DFT results

PBEsol on rescaled r²SCAN geometries (VASP) gives Ga on Ge's site at the extrinsic stacking fault on (111) in germanium (Ge) (Fd-3m, cubic) (net charge -1 e) (remark: not checked against measurements) an E$_{seg}$ at the site nearest the fault plane, negative for binding of 0.019 eV and an E$_{seg}$ at the most stable site near the fault, negative for binding of 0.015 eV. r2SCAN meta-GGA predicts that Pt on Ru's site at the top of the slip by 1/3[1-100] on (0001) in ruthenium metal (Ru) (P6$_{3}$/mmc, hexagonal) (remark: not checked against measurements; the reference site may not be converged) has an E$_{seg}$ at the site nearest the fault plane, negative for binding of -0.356 eV and a Δγ per 1% of sites (dilute random solution estimate) of -14.5 mJ/m². PBEsol on r²SCAN geometries gives Ti on Rh's site at the intrinsic stacking fault on (111) in metallic rhodium (Rh) (Fm-3m, cubic) (remark: not checked against measurements) an E$_{seg}$ at the site nearest the fault plane, negative for binding of -0.188 eV. RPBE on rescaled r²SCAN geometries (VASP) predicts that the Sc vacancy at the coherent twin boundary on (111) in Al3Sc (Pm-3m) (a mirror twin) (remark: not checked against measurements; the reference site may not be converged) has an E$_{seg}$ at the site nearest the fault plane, negative for binding of -0.083 eV and an E$_{seg}$ at the most stable site near the fault, negative for binding of -0.122 eV. r2SCAN meta-GGA predicts that the Nb vacancy at the coherent twin boundary on (112) in niobium metal (Nb) (Im-3m, cubic) (after a lateral shift from the ideal structure) (remark: not checked against measurements) has an E$_{seg}$ at the site nearest the fault plane, negative for binding of -0.117 eV and an E$_{seg}$ at the most stable site near the fault, negative for binding of -0.326 eV. r2SCAN meta-GGA gives Fe on Ga's site at the I2 stacking fault on (0001) in gallium(III) nitride (GaN) (P6$_{3}$mc, hexagonal) (net charge 0 e) (remark: not checked against measurements) an E$_{seg}$ at the site nearest the fault plane, negative for binding of -0.005 eV, an E$_{seg}$ at the most stable site near the fault, negative for binding of -0.007 eV and a Δγ per 1% of sites (dilute random solution estimate) of 0.0 mJ/m². r2SCAN meta-GGA predicts that Si on N's site at the inversion domain boundary of the type IDB* on (10-10) in aluminum nitride (AlN) (P6$_{3}$mc, hexagonal) (net charge -1 e) (remark: not checked against measurements) has an E$_{seg}$ at the site nearest the fault plane, negative for binding of 0.028 eV and an E$_{seg}$ at the most stable site near the fault, negative for binding of -0.014 eV. BEEF-vdW on rescaled rev-vdW-DF2 geometries predicts that Ge in place of one Si atom 3.1 Å below the Ni-terminated δ-Ni2Si(100) surface (axes b < a < c) (remark: the same calculation in rev-vdW-DF2 missed its lab check on pure metals) has a segregation energy ΔE$_{seg}$ referenced to a like site 3.5 Å beneath the surface (negative values favour this site) of 0.00 eV. PBEsol on r²SCAN geometries predicts that Ti on Cu's site at the coherent twin boundary on (111) in Cu (Fm-3m) (remark: not checked against measurements) has an E$_{seg}$ at the site nearest the fault plane, negative for binding of 0.028 eV and an E$_{seg}$ at the most stable site near the fault, negative for binding of -0.010 eV. r²SCAN (VASP) gives B on C's site at the intrinsic stacking fault on (111) in silicon carbide (SiC) (F-43m, cubic) (net charge -1 e) (remark: not checked against measurements; uncertain by about 0.01 eV from the potential step across the fault) a dopant segregation energy at the site closest to the fault plane, taken from the side of the polar fault with the lower dopant energy, negative values meaning segregation is favored of 0.064 eV and a dopant segregation energy at the most favorable site near the fault, taken from the side of the polar fault with the lower dopant energy, negative values meaning segregation is favored of -0.038 eV. BEEF-vdW on rescaled rev-vdW-DF2 geometries predicts that the NiSi$_{2}$(111) slab with one Ag atom substituted at the Ni site 0.7 Å below its Si-terminated surface (Ag displaced from the lattice site after relaxation) (remark: the same calculation in rev-vdW-DF2 missed its lab check on pure metals; reference state: metastable, as a structure with a displaced host atom lies lower) has a segregation energy ΔE$_{seg}$ referenced to a like site 3.8 Å beneath the surface (negative values favour this site) of -1.46 eV. RPBE on rescaled rev-vdW-DF2 geometries gives a single Mo_Si defect 2.7 Å beneath the Si-terminated IrSi(011) surface (c > a > b cell setting) (remark: the same calculation in rev-vdW-DF2 missed its lab check on pure metals; a whole plane shifted sideways, so it may depend on the slab's size; reference state: a whole plane shifted sideways, so it may depend on the slab's size) a segregation energy ΔE$_{seg}$ referenced to a like site 4.5 Å beneath the surface (negative values favour this site) of -0.14 eV. r2SCAN meta-GGA predicts that La on W's site at the top of the slip by 1/2[11-1] on (112) in W (Im-3m) (remark: not checked against measurements) has an E$_{seg}$ at the site nearest the fault plane, negative for binding of -1.982 eV. r²SCAN+rVV10 on rescaled rev-vdW-DF2 geometries predicts that the Zn_Si defect 3.0 Å beneath the Co/Si-terminated (100) surface of CoSi (remark: the same calculation in rev-vdW-DF2 missed its lab check on pure metals; the slab may have a lower magnetic state) has a segregation energy ΔE$_{seg}$ referenced to a like site 4.4 Å beneath the surface (negative values favour this site) of 0.03 eV. PBEsol on r²SCAN geometries gives Ti on Ni's site at the antiphase boundary on (112) in nickel monoaluminide (NiAl) (Pm-3m, cubic) (R = 1/2[11-1]) (remark: not checked against measurements; may be too low, as whole planes slid; this method finds another magnetic state) an E$_{seg}$ at the site nearest the fault plane, negative for binding of -1.163 eV. RPBE on r²SCAN geometries predicts that Zr on Mo's site at the top of the slip by 1/2[11-1] on (112) in molybdenum (Mo) (Im-3m, cubic) (remark: not checked against measurements) has an E$_{seg}$ at the site nearest the fault plane, negative for binding of -0.278 eV. PBEsol on r²SCAN geometries gives B on In's site at the antiphase boundary on (110) in indium(III) arsenide (InAs) (F-43m, cubic) (after a lateral shift from the ideal structure, charge state 0) (remark: not checked against measurements; the reference site may not be converged) an E$_{seg}$ at the site nearest the fault plane, negative for binding of -0.218 eV. r²SCAN (VASP) predicts that interstitial H at the antiphase boundary on (110) in gallium(III) phosphide (GaP) (F-43m, cubic) (after a lateral shift from the ideal structure, charge state +1) (remark: not checked against measurements) has a defect–fault interaction energy at the energetically preferred fault site, negative if attractive of -0.728 eV. RPBE on r²SCAN geometries predicts that Mo on Au's site at the coherent twin boundary on (111) in Au (Fm-3m) (remark: not checked against measurements) has an E$_{seg}$ at the site nearest the fault plane, negative for binding of 0.061 eV and an E$_{seg}$ at the most stable site near the fault, negative for binding of 0.022 eV. r2SCAN meta-GGA gives Al on W's site at the stacking fault on (110) in tungsten disilicide (WSi$_{2}$) (I4/mmm, tetragonal) (R = 1/4[1-11]) (remark: not checked against measurements) an E$_{seg}$ at the site nearest the fault plane, negative for binding of -0.292 eV. RPBE on rescaled rev-vdW-DF2 geometries gives the ZrSi$_{2}$(021) slab with one B atom substituted at the Zr site 1.1 Å below its Si-terminated surface (axes c < a < b, B relaxes off the site) (remark: the same calculation in rev-vdW-DF2 missed its lab check on pure metals; metastable, as a structure with a displaced host atom lies over 1 eV lower; reference state: a host atom moved far off its site; reference state: metastable, as the impurity lies lower away from the site) a segregation energy ΔE$_{seg}$ referenced to a like site 4.6 Å beneath the surface (negative values favour this site) of -0.95 eV. r²SCAN (VASP) predicts that Al on In's site at the intrinsic stacking fault on (111) in indium(III) phosphide (InP) (F-43m, cubic) (net charge 0 e) (remark: not checked against measurements) has an E$_{seg}$ at the site nearest the fault plane, negative for binding of 0.014 eV and an E$_{seg}$ at the most stable site near the fault, negative for binding of -0.003 eV. HSE06 on r²SCAN geometries (VASP) gives B on Si's site at the intrinsic stacking fault on (111) in Si (Fd-3m) (charge 0, with its carrier, as in a heavily doped crystal) (remark: not checked against measurements; the cell has little or no gap; may be wrong, to judge by measurements) an E$_{seg}$ at the site nearest the fault plane, negative for binding of -0.023 eV and an E$_{seg}$ at the most stable site near the fault, negative for binding of -0.042 eV. r2SCAN meta-GGA predicts that Mn on Zn's site at the I1 stacking fault on (0001) in zinc(II) oxide (ZnO) (P6$_{3}$mc, hexagonal) (net charge 0 e) (remark: not checked against measurements) has an E$_{seg}$ at the site nearest the fault plane, negative for binding of -0.016 eV and a Δγ per 1% of sites (dilute random solution estimate) of -0.2 mJ/m².